Ti2CoAl3 (space group P4mm) by WC -> theoretical energy band gap 0.0 eV
Ga6N5As (space group Cm) by AM05 -> N(E) within ~0.4 eV of E_F 0.042 states/eV per atom
Ta2RuNiSi2 (space group R-3m) by LDA -> formation enthalpy -0.1 eV/atom
Mg2Zn2S3Se (space group P3m1) by GGA-PBEsol -> theoretical energy band gap 1.9 eV
TiSiC2 (space group P63mc), -2% biaxial strain in the (0001) plane by r²SCAN -> theoretical minimum direct band gap 1.052 eV
RuCo2Si6 (space group Immm) by r²SCAN (remark: doubtful: it includes the strain energy of another functional's geometry) -> formation enthalpy -0.3 eV/atom
CrVO3 (space group R3c) by vdW-DF-cx -> formation enthalpy -2.3 eV/atom
Fe3Co3Ga2C (space group P4mm) by GGA-PBEsol -> net spin moment 0.8 μB/atom